pristine W(110), surface W atom (bonded to H and 10 W, and to 2 C of the adsorbate; 0.1 Å above the adsorbate-free surface's top heavy atom) beside intact adsorbed tricarbonyl(1,3-cyclohexadiene)ruthenium, coverage 0.88 per nm² by r²SCAN on r²SCAN+rVV10 geometries (remark: partly dissociated, with a bond stretched by over 18%) => Bader effective charge of tungsten in the ground state 0.21 e, W Bader charge (core-hole state, incl. hole charge) -0.37 e